First-principles data

Crystal & Symmetry & System & Theory & Result \\
\hline
Mg$_4$Sc$_5$Ni & P4/mmm & -1% axial strain in the [001] direction & OFR2 & average DOS within approximately ±0.2 eV of the Fermi level 0.938 states/eV per atom \\
TiMnRuAl & F-43m & UUDD spin arrangement & DFT-PBEsol & a-axis lattice constant 5.970 angstrom; mass per unit volume 7.207 g/cm³; ⟨d$_{NN}$⟩ 2.585 angstrom \\
Nb$_3$Ni$_4$ & I4/mmm & -1.5% (110) biaxial strain & CHGNet 0.3.0 (machine-learned potential) & cell volume per atom 13.9 Å^3/atom \\
Y2RuZnC & P4/mmm & -1% biaxial strain in the (100) plane & PBEsol+DMFT & largest local d moment surviving at long times in the paramagnet 0.062 μ_B; largest instantaneous d-shell magnetic moment 1.515 μ_B; quasiparticle mass enhancement 1.042 \\
CuHg$_2$GaTe$_4$ & I-42m & - & PET-OMat-S (machine-learned potential) & cell volume per atom 32.3 Å^3/atom \\
ordered Al$_{0.5}$Ga$_{0.5}$ & Cmcm & - & WC & formation energy 0.12 eV/atom \\
neptunium diselenide & P4/nmm & - & MACE-MPA-0 (machine-learned potential) & elastic stiffness constant C$_{44}$ 37.57 GPa; ν (Hill average) 0.307; longitudinal wave velocity of the polycrystalline aggregate 3.509 km/s; transverse acoustic velocity v$_T$ in polycrystalline form 1.852 km/s; Debye temperature from elastic wave velocities 216.2 K \\
2H-YCuO2 & P63/mmc & - & MACE-MPA-0 (machine-learned potential) & formation energy -2.51 eV/atom \\